r2SCAN+rVV10 predicts that planar-constrained hexagonal h-Al0.67Sc0.33N with 16.7% of the cations replaced by La (clamped to the wurtzite phase's (0001) plane at +3% biaxial strain, one quasi-random Al24Sc16La8N48 cell) (remark: not checked against measurements) has a relative energy with respect to the wurtzite film of 143.1 meV per formula unit.

DFT-LDA gives layered hexagonal (held flat) ZnO with Mg on 16.7% of the cation sites (clamped to the wurtzite phase's (0001) plane at -3% biaxial strain, one quasi-random Zn40Mg8O48 cell) (remark: not checked against measurements) a relative energy with respect to the wurtzite film of 376.0 meV per formula unit.

r2SCAN meta-GGA predicts that layered hexagonal (held flat) Al0.75Sc0.25N with Ga on 8.33% of the cation sites (clamped to the wurtzite phase's (0001) plane at 0% biaxial strain, one quasi-random Al32Sc12Ga4N48 cell) (remark: not checked against measurements) has a relative energy with respect to the wurtzite film of 315.9 meV per formula unit.

r2SCAN meta-GGA gives layered hexagonal (held flat) GaN with Sc on 33.3% of the cation sites (clamped to the wurtzite phase's (0001) plane at -1% biaxial strain, one quasi-random Ga32Sc16N48 cell) (remark: not checked against measurements) a relative energy with respect to the wurtzite film of 382.0 meV per formula unit.

r2SCAN+rVV10 predicts that planar-constrained hexagonal h-GaN with 16.7% of the cations replaced by Y (clamped to the wurtzite phase's (0001) plane at -2% biaxial strain, one quasi-random Ga40Y8N48 cell) (remark: not checked against measurements) has a relative energy with respect to the wurtzite film of 528.1 meV per formula unit.

HSE06 on r2SCAN+rVV10 geometries gives planar-constrained hexagonal h-AlN with 16.7% of the cations replaced by Gd (clamped to the wurtzite phase's (0001) plane at -2% biaxial strain, one quasi-random Al40Gd8N48 cell) (remark: not checked against measurements) a relative energy with respect to the wurtzite film of 542.8 meV per formula unit.

r2SCAN meta-GGA predicts that planar-constrained hexagonal h-GaN with 33.3% of the cations replaced by La (clamped to the wurtzite phase's (0001) plane at +2% biaxial strain, one quasi-random Ga32La16N48 cell) (remark: not checked against measurements) has a relative energy with respect to the wurtzite film of 275.9 meV per formula unit.

DFT (PBEsol) gives planar-constrained hexagonal h-Al0.67Sc0.33N with 8.33% of the cations replaced by Y (clamped to the wurtzite phase's (0001) plane at +3% biaxial strain, one quasi-random Al28Sc16Y4N48 cell) (remark: not checked against measurements) a relative energy with respect to the wurtzite film of 46.1 meV per formula unit.

DFT-LDA gives AlN with dual cation substitution by Mg (16.7%) and Ta (8.33%) in the layered-hexagonal (h-BN-type) phase, layers held planar (clamped to the wurtzite phase's (0001) plane at +3% biaxial strain, one quasi-random Al36Mg8Ta4N48 cell) (remark: not checked against measurements) a relative energy with respect to the wurtzite film of 87.5 meV per formula unit.

DFT (PBEsol) predicts that planar-constrained hexagonal h-GaN with 50% of the cations replaced by Sc (clamped to the wurtzite phase's (0001) plane at -2% biaxial strain, one quasi-random Ga24Sc24N48 cell) (remark: not checked against measurements) has a relative energy with respect to the wurtzite film of 275.3 meV per formula unit.

DFT-LDA gives planar-constrained hexagonal h-AlN with 8.33% of the cations replaced by La (clamped to the wurtzite phase's (0001) plane at +3% biaxial strain, one quasi-random Al44La4N48 cell) (remark: not checked against measurements) a relative energy with respect to the wurtzite film of 229.9 meV per formula unit.

r2SCAN meta-GGA gives the layered hexagonal polymorph of GaN with its layers kept planar (clamped to the wurtzite phase's (0001) plane at 0% biaxial strain) (remark: not checked against measurements) a relative energy with respect to the wurtzite film of 577.3 meV per formula unit.

HSE06 on r2SCAN+rVV10 geometries gives planar-constrained hexagonal h-GaN with 8.33% of the cations replaced by Gd (clamped to the wurtzite phase's (0001) plane at +3% biaxial strain, one quasi-random Ga44Gd4N48 cell) (remark: not checked against measurements) a relative energy with respect to the wurtzite film of 389.9 meV per formula unit.

HSE06 on r2SCAN+rVV10 geometries predicts that planar-constrained hexagonal h-ZnO with 50% of the cations replaced by Mg (clamped to the wurtzite phase's (0001) plane at +3% biaxial strain, one quasi-random Zn24Mg24O48 cell) (remark: not checked against measurements) has a relative energy with respect to the wurtzite film of 56.5 meV per formula unit.

r2SCAN+rVV10 gives planar-constrained hexagonal h-AlN with 8.33% of the cations replaced by Gd (clamped to the wurtzite phase's (0001) plane at 0% biaxial strain, one quasi-random Al44Gd4N48 cell) (remark: not checked against measurements) a relative energy with respect to the wurtzite film of 424.8 meV per formula unit.

DFT-LDA gives planar-constrained hexagonal h-AlN with 8.33% of the cations replaced by B (clamped to the wurtzite phase's (0001) plane at +1% biaxial strain, one quasi-random Al44B4N48 cell) (remark: not checked against measurements) a relative energy with respect to the wurtzite film of 324.6 meV per formula unit.